Simulation summary

## InSbS$_2$ (space group #166)
MACE-MPA-0 (machine-learned potential) results
volume: 25 Å³ per atom

## RbF2 (space group I4/mmm), Sr substituting for Rb, 1 in 8
hybrid DFT (HSE06) results
density of states within about 0.4 eV of the Fermi level: 0.775 states/eV per atom

## Ga$_2$PbBr$_6$ (space group #146)
DFT (LDA) results
volume: 29 Å³ per atom

## FePt$_3$ (space group #123), substitutional Zn impurity at the Fe site (Zn$_\text{Fe}$), substituted fraction x = 1/8
DFT-PBEsol results
density of states within about 0.4 eV of the Fermi level: 0.879 states/eV per atom
spin polarisation near the Fermi level: -2.73 %
net spin moment of the cell: 4.338 μB
largest spin moment on one atom: 3.313 μB

## Ga3AlN4 (space group Pmm2), neutral Ga-on-Al antisite, 32-atom cell, from the pure elements
hybrid DFT (HSE06) results
formation energy: 1.9 eV

## (10$\bar{1}$1)-oriented Ca$_4$Au$_2$Ge surface (space group #166), thickness t = 12.9 Å
v2-sregTM results
work function: 2.8 eV

## YbNi4P2 (space group P42/mnm), (001) surface, 3.5 Å film
DFT (r2SCAN) results
surface energy: 1.8 J/m²

## (110)-oriented GdAu$_2$In surface (space group #225), thickness t = 9.8 Å
DFT-PBEsol results
net magnetic moment: 1.8 μB per atom

## Ga$_4$As$_3$Bi (space group #215)
DFT (r2SCAN) results
lattice constant a: 5.841 Å
density: 5.937 g/cm³
mean distance to the nearest neighbour: 2.512 Å
mean distance from As to its 4 nearest neighbours: 2.493 Å

## YNi3Al2 (space group Cmmm)
DFT-PBEsol results
density of states within about 0.4 eV of the Fermi level: 0.721 states/eV per atom

## In$_2$Ga$_2$S$_3$Te (space group #6), neutral Te antisite on the In site (Te$_\text{In}$) (6-fold site), 32-atom supercell, referenced to the pure elements
PET-OMAD-S (machine-learned potential) results
formation energy: 1.3 eV

## (100)-oriented CaZn$_2$AlSi surface (space group #119), thickness t = 8.0 Å
hybrid DFT (HSE06) results
remark: doubtful: it includes the strain energy of another functional's geometry
surface energy: 0.8 J/m²